At the HSE06 hybrid DFT level, the Li interstitial next to a Ti-on-Hf substitution in monoclinic HfO2 (charge -1, spin 1, about C1 symmetry, nucleus: O with 3 Hf at 2.09 to 2.21 Å and 1 Ti at 2.16 Å, 2.16 Å from the atom with the most spin) shows a ¹⁷O A-tensor eigenvalue of smallest magnitude of 1.47 MHz, a ¹⁷O principal hyperfine coupling constant (middle by magnitude) of -2.11 MHz, a ¹⁷O principal hyperfine coupling constant (largest in magnitude) of 4.02 MHz and an A_iso^core(¹⁷O) of 0.91 MHz.